Computed values

trigonal Zr4SnS7Se3 (P3m1) by PET-OMAD-S+D3(BJ) (machine-learned potential) -> bulk modulus B_0 47 GPa
beta-wolfram by HSE -> bulk modulus B_0 324 GPa; vs experiment: W (Im-3m): bulk modulus = 324 GPa
trigonal Hg6TeS5 (P31m) by GGA-PBEsol -> bulk modulus B_0 56 GPa
orthorhombic BiSbTe (Pnma), in the BiAsTe lattice by GGA-PBEsol -> bulk modulus B_0 65 GPa
rhombohedral AuAg (R-3m) by r²SCAN -> bulk modulus B_0 130 GPa
perovskite-type Mn4C (Pm-3m) by GGA-PBEsol (remark: doubtful) -> bulk modulus B_0 227 GPa
tetragonal RuNi3Al4 (P4/mmm) by GGA-PBEsol -> bulk modulus B_0 184 GPa
orthorhombic MgTiCdGa (Pmmm), in the MgTiZnGa lattice by GGA-PBEsol -> bulk modulus B_0 134 GPa